First-principles data

## monoclinic ZrO2 in P21/c, Ir on the Zr site, spin magnetic moments of 1 and 0 μB in charge states -4 and -5, respectively
r²SCAN results
remark: it has rearranged away from the named sites; one charge is never the lowest (negative U); such values missed their lab check
reorganization energy in charge state -4, from the optimized geometry of charge state -5: 0.97 eV
Huang–Rhys factor in charge state -4, starting from the geometry of charge state -5: 34
effective phonon energy at charge -4, -4/-5 configuration coordinate: 23 meV
reorganization energy in charge state -5, from the optimized geometry of charge state -4: 0.94 eV
Huang–Rhys factor in charge state -5, starting from the geometry of charge state -4: 33
effective phonon energy at charge -5, -4/-5 configuration coordinate: 22 meV

## diffusion of the pair of substitutional Mn and a vacancy on Al sites in bulk L12 Al3Sc
RPBE results
remark: not checked against measurements
migration energy (Em): 1.08 eV

## wurtzite GaN with 12.5% Li and 12.5% Ta on the cation sublattice, zero stress, one Ga36Li6Ta6N48 SQS supercell, coherent switching path through the planar layered-hexagonal structure
r2SCAN+rVV10 results
remark: not checked against measurements
polarisation switching barrier: 208.7 meV per formula unit
energy of the switched state relative to the initial state, with the dopant sites unchanged: -13.8 meV per formula unit
Ps along c (ΔP/2): 115.7 μC cm⁻²

## w-AlN, Tc on the Al site, charge +2, spin 1, about C3v symmetry, nucleus: N with 4 Al at 1.88 to 1.96 Å, 2.92 Å from the atom with the most spin
PBEsol on HSE06 geometries results
¹⁴N isotropic hyperfine coupling constant: -0.26 MHz
¹⁴N anisotropic hyperfine constant b (A∥ = a + 2b): 0.10 MHz
CQ(¹⁴N): 0.56 MHz
spin-up minus spin-down electron count in the atom's Voronoi cell: -0.003 electrons

## V2AlC in P63/mmc, Ir diffusion via vacancies, on the Al sublattice, in a pair with one Al vacancy
r²SCAN results
remark: not checked against measurements
solute–vacancy binding energy (positive = attractive): 0.04 eV

## a single Ta adatom on Cu(100) under 3% of biaxial tension
RPBE results
remark: not checked against measurements; the adatom is metastable, as it's lower once it enters or rearranges the surface; functionals disagree on its spin
ΔE_hop, easy direction: 0.694 eV
activation energy for adatom exchange with a surface atom: 0.140 eV

## Co(iPr-amd)2 adsorbed on Co/Si-terminated CoSi(100) precovered with 2.6 CH3 per nm², 1.56 nm² cell, iPr-amd: N,N'-diisopropylacetamidinate
r2SCAN+rVV10//rev-vdW-DF2 results
remark: the same calculation in rev-vdW-DF2 missed its lab check on clean surfaces; a bond is so stretched that an adsorbate may be little more than its pieces; the energy of spin polarization is rev-vdW-DF2's; close to its periodic image, so may depend on the cell's size; the slab's lower magnetic state isn't used; may be bound too weakly, as this method favours another spin
change in adsorbate binding energy from the clean surface (positive = weakened, negative = strengthened): 1.23 eV

## LaF3(0001), ligand transfer F* + CCl4 → Cl* + CFCl3, which hands Cl to a top La atom (originally bonded to 9 F), 1.33 nm² cell
rev-vdW-DF2//r2SCAN+rVV10 results
remark: not checked against measurements
pre-reaction adsorption energy, negative for a bound state: -0.44 eV

## a-In–Ga–Zn–O with cation ratio In:Ga:Zn = 2:3:1, Ga atom (bonded to 4 O at 1.84 to 1.88 Å) (the lower in coupling of 2 such), defect-free, melt-quenched sample 7
LAK on r2SCAN geometries results
remark: such values missed their lab check; a learned potential made the glass
C_Q(⁷¹Ga): -15.7 MHz

## Hf in P63/mmc, Li diffusion via vacancies, on the Hf sublattice, in a pair with one Hf vacancy
r²SCAN results
μ(Li) in the lowest-energy state: 0 Bohr magnetons
relaxation volume in the lowest-energy state: -12.0 Å3
nearest lithium-hafnium separation in the lowest-energy state: 3.10 Å

## zinc-blende ZnS in F-43m, interstitial Na, in the lowest form on its migration path
HSE results
remark: not checked against measurements
relaxation volume (charge state +1, electron reservoir at the VBM): 16.1 Å3
relaxation volume at charge +1, Fermi level at the bottom of the conduction band: 26.2 Å3

## reconstructed amorphous Al2O3 with F, one impact of a neutral 15 eV Ar atom, at normal incidence onto a 0 K slab, aimed 0.1 Å from the highest Al, flight line 0.84 Å from F (height 1.3 Å above the top) and 0.10 Å from Al (at the top)
r2SCAN molecular dynamics results
remark: one trajectory, not a mean; a learned potential made the glass
Ar projectile depth at deepest penetration (from the topmost host atom, positive downward): -1.37 Å
minimum over time of the distance from the projectile to the nearest Al atom: 1.97 Å
minimum over time of the distance from the projectile to the nearest F atom: 1.78 Å
minimum over time of the distance from the projectile to the nearest O atom: 2.18 Å
maximum Al recoil energy in the slab: 1.71 eV
maximum O recoil energy in the slab: 1.05 eV

## HfSiO4 in I41/amd, pair made of Al on the Si site and an interstitial H atom, charge -1, spin 1/2, about C1 symmetry, nucleus: H with 4 O at 1.90 to 2.13 Å, 1 Al at 1.93 Å and 1 Si at 1.95 Å, part of the defect and with the most spin
r2SCAN on HSE06 geometries results
remark: this charge is never the stable one
A_iso(¹H): 1236 MHz
axial component b of the ¹H hyperfine tensor (with A∥ = a + 2b): -6.48 MHz
spin-up minus spin-down electron count in the atom's Voronoi cell: 0.590 electrons

## pristine iridium (111) substrate, N atom (in C2H6N; bonded to 2 C, and to 2 Ir of the surface) of the adsorbed product of the step Ti(NMe2)4 → Ti(NMe2)3* + NMe2*, surface coverage 0.98 nm⁻²
PBEsol ΔSCF on r2SCAN+rVV10 geometries results
remark: its lab check passed, but had no case like this; the product may have lower forms
BE(N 1s) relative to the Fermi edge with single-line experimental calibration: 398.91 eV

## amorphous ternary oxide containing indium and zinc in a mole ratio of 1 to 3, H atom (neighbours Zn at 1.61 Å (which has 3 O), Zn at 1.66 Å (2 O); nearest O at 2.56 and 2.63 Å) at an O vacancy holding one H (charge 0; as H on metal; the missing O was bonded to 1 In and 3 Zn; nearest metals Zn at 1.6 Å, In at 2.1 Å, Zn at 2.1 Å, Zn at 2.1 Å and Zn at 3.1 Å)
r²SCAN results
remark: not checked against measurements; a learned potential made the glass; it may ionize in a larger cell; this form is never the stable one in HSE06
isotropic hyperfine constant A_iso of ¹H: 163 MHz
¹H HFCC (smallest-magnitude principal component): 161 MHz
¹H hyperfine coupling tensor principal component (intermediate in magnitude): 163 MHz
¹H A-tensor principal value (largest by absolute value): 167 MHz

## H transfer to the surface (SiH3CH3* → SiH2CH3* + H*) on the Si-terminated (112) slab of tetragonal WSi2 with a preadsorbed W layer of 18.5 atoms nm⁻², surface cell area 1.24 nm²
harmonic transition-state theory on r2SCAN+rVV10//rev-vdW-DF2 results
remark: the same calculation in rev-vdW-DF2 missed its lab check on clean surfaces' barriers; an adsorbed state may be short-lived; it may split as it lands; the barrier may be far too high, as the path may not begin at the reactant's lowest pose; the layer is metastable; the barrier may be far too high, as the top wasn't joined to the reactant; no saddle, as the path falls straight to the products
log10 of the forward rate constant in s⁻¹ at 200 °C: 7.1
log10 of the forward rate constant in s⁻¹ at 300 °C: 8.1
log10 of the forward rate constant in s⁻¹ at 400 °C: 8.7

## Nb2N in P-31m, Cd diffusion via vacancies, substitutional on the Nb site, paired with a Nb vacancy, chemical potentials limited by the elemental phases or spontaneous vacancy formation, competing compounds neglected
PBEsol on r2SCAN geometries results
remark: the same calculation in r2SCAN missed its lab check; diffusion in real samples may be far faster
activation energy of diffusion with equilibrium vacancies, Nb-rich: 6.26 eV
activation energy of diffusion with equilibrium vacancies, N-rich: 4.65 eV

## Si-doped InAlP2 (P-4m2, 6.25% of Al sites substituted, 6.8×10²⁰ cm⁻³), ordered-alloy model without spin-orbit coupling, periodic arrangement of neutral dopant atoms, undoped bulk r2SCAN cell dimensions
LAK on r2SCAN geometries results
remark: the same calculation in HSE06 missed its lab check
conductivity effective mass along c (pristine host, rigid-band model, same electron density): 0.363 m_e
rigid-band optical mass m*_opt perpendicular to c of the undoped crystal at matched electron density: 0.534 m_e

## bare CoSi2(111), ending in a Si-Co-Si trilayer, ordered monolayer of the thiol C6H6S (R-SH → RS* + ½ H2, R = phenyl), molecular coverage 3.28 nm⁻², 2 per periodic cell
optB88-vdW on rev-vdW-DF2 geometries results
remark: this kind of calculation missed its lab check; such changes were mostly too negative; noisy by about 0.05 eV
ΔΦ: -1.43 eV

## monoclinic HfO2 in P21/c, Sn on Hf's site next to Y on Hf's site, in its lowest form at each charge
HSEsol results
remark: not checked against measurements
relaxation volume (charge state -1, electron reservoir at the VBM): 8.8 Å3
relaxation volume at charge -1, Fermi level at the bottom of the conduction band: 7.0 Å3
sensitivity of the defect formation energy to biaxial tensile strain in the (001) plane, charge state -1, electron chemical potential at the VBM: -116 meV/%
formation energy strain slope, uniaxial tension ∥ [100], q = -1, EF − E_VBM = 0: -90 meV/%

## niobium interstitial in amorphous Zr41Si11N48, relaxed from the largest voids, site-averaged
r²SCAN results
remark: this method missed its lab check; a learned potential made the glass; an estimate, as the glass settled further at some sites; some hops end in hardly any well; the glass settled further at some sites; single hops understate the barrier to diffusion
solution energy at the saddle point of the lowest-barrier hop, relative to bulk Nb: 1.62 eV

## tetragonal SrTiO3, Co on the Ti site, charge 0, spin 1/2, about C1 symmetry, nucleus: Co with 6 O at 1.82 to 1.95 Å, part of the defect and with the most spin
DD-PBE0 on HSE06 geometries results
remark: not checked against measurements; some of the distortion may be the host's own
e²Qq/h (⁵⁹Co): -154 MHz

## monoclinic (P21/c) ZrO2 with Se on 1.56% of the anion sites, stress-free, Zr32O63Se cell
HSE06 on r2SCAN+rVV10 geometries results
remark: not checked against measurements
highest occupied level relative to that of the polar Pca2_1 phase, aligned at the anions: 0.04 eV
conduction-band offset relative to the polar Pca21 phase (anion-aligned): -0.15 eV

## H-Ge(111) surface with each top Ge atom singly terminated, etch step (*Ge)GeF3 + F2(g) → *GeF + GeF4(g) (F2 breaking the last Ge-Ge back bond; once the site has reacted with 2 HF), 1.25 nm² surface cell
r2SCAN+rVV10 results
remark: may include the relief of strain in an etched pit
outward surface dipole change per cell from before to after the step, with any gas-phase product removed: 0.42 e Å

## zincblende GaAs in F-43m, pair made of C on the As site and an As monovacancy, defect charge +2, Cs point symmetry
HSE06 at r2SCAN's lattice results
mean bond length d_C–Ga from the defect C to its 3 nearest Ga atoms (64-atom host supercell, 1×1×1 k-mesh): 2.020 Å

## reaction Ni(acac)* → Ni* + acac* on Ni2Al3(10-11), acac: acetylacetonate
non-spin-polarized r2SCAN+rVV10//rev-vdW-DF2 in VASP results
remark: the same calculation in rev-vdW-DF2 missed its lab check; these minima needn't be the lowest
intrinsic forward barrier from the minimum immediately before the transition state: 0.341 eV
activation energy for the back reaction from the local minimum just after the saddle point: 0.044 eV

## the gas-phase abstraction Zn(CH3)2 + O → Zn(CH2)(CH3) + OH
CCSD(T)//ωB97X-D3(BJ) results
enthalpy of reaction at 298 K: -5.7 kJ mol⁻¹

## beta-Ga2O3, pair made of Ti on the Ga site and a Ga monovacancy, charge +1, spin 1/2, on the Ga site with 4 O at a mean 1.84 Å and the Ga site with 4 O at a mean 1.84 Å, about C2 symmetry, nucleus: Ga with 6 O at 1.92 to 2.10 Å, 1.99 Å from the atom with the most spin, mean of 4 alike
HSE results
remark: the ground state is unsure; may be spin-contaminated; the isotropic part lacks core polarization
⁶⁹Ga principal hyperfine coupling constant (smallest in magnitude): -80.7 MHz
gallium-69 hyperfine parameter along the principal axis of second-strongest coupling: -81.0 MHz
⁶⁹Ga principal hyperfine coupling constant (largest in magnitude): -83.0 MHz

## antiparallel GeI2 homobilayer with the stacking sequence AbC AcB, site letters run upward through the stack, cations lowercase and anions uppercase
optB86b-vdW results
remark: not checked against measurements; sensitive to the choice of valence shells
interlayer separation measured between the facing planes of atoms: 3.375 Å

## bond-switch-generated a-SiO2 of normal density, one HCl molecule, at one cell's bottleneck, in a ring of 7 Si and 7 O atoms, centred 2.13 Å from the nearest atom of the undisturbed glass, closest contact H to O 1.65 Å
PBE0-D3(BJ) on r2SCAN+rVV10 geometries results
remark: not checked against measurements; the glass is a bond-switching model
gas permeation barrier, taken as the maximum insertion energy along the easiest path through the glass with respect to the free gas: 1.42 eV
diffusion barrier (highest point on the lowest-barrier path through the glass, relative to the lowest-energy site): 1.88 eV

## bare (111) slab of bixbyite-phase In2O3, surface In atom (bonded to 5 O, and to O of the adsorbate; 1.2 Å below the adsorbate-free surface's top heavy atom; one of 2 alike) beside intact adsorbed hexafluoroacetylacetone (enol), surface coverage 0.56 nm⁻²
r2SCAN ΔSCF on r2SCAN+rVV10 geometries results
remark: its lab check passed, but had no case like this; its calibration, in a metal, may not carry over
EB(In 3d5/2) (adsorbate-free surface E_vac = 0, calibrated to one experimental line): 449.51 eV

## the product complex of the gas-phase ligand exchange MoO2I2 + Al(C2H5)3 → MoO2(C2H5)I + Al(C2H5)2I, singlet
PBE0-D3(BJ)//ωB97X-D3(BJ) results
remark: not checked against measurements
enthalpy change from the free reactants at 298 K: -159.4 kJ mol⁻¹